Formula  System  Method  Remark  Log10 of the uptake rate on TiN(100) over that on SiO2 (250 °C)  Log10 of the uptake rate on TiN(100) over that on SiO2 (350 °C)
bare TiN(100) versus amorphous SiO2 with 4.1 OH per nm²  initial uptake of (2,4-dimethylpentadienyl)(ethylcyclopentadienyl)ruthenium after the inhibitor pyridine (100 Pa; a full layer wherever it stays), precursor at 10 Pa  transition-state theory on optB88-vdW//r²SCAN+rVV10 (no better than guessing on published processes)  r2SCAN+rVV10 missed its lab check on sticking probabilities; first steps on ideal surfaces, not a film's selectivity; one patch of a glass that a learned potential made; the slab has a lower form; this approach missed its lab check on selectivity; uptake on SiO2 is rough; uptake on TiN(100) may be too low  -64.8  -55.4